Cu₂CoAl (space group P3̄m1), +1.5% axial strain in the [0001] direction
functional: EAM (force field)
volume: 13 Å³/atom

Cd₅HgS₆ (space group P3m1)
functional: Stillinger-Weber (force field)
volume: 25 Å³/atom